Calculated properties

alpha-Al2O3 (R-3c), Au on Al's site, charge 0, spin 1, about C3 symmetry, nucleus: Al with 6 O at 1.82 to 1.99 Å, 3.25 Å from the atom with the most spin, mean of 3 alike by HSE06 (remark: the isotropic part lacks core polarization) → isotropic ²⁷Al hyperfine coupling a -2.37 MHz, axial ²⁷Al hyperfine coupling b (A∥ = a + 2b) 0.38 MHz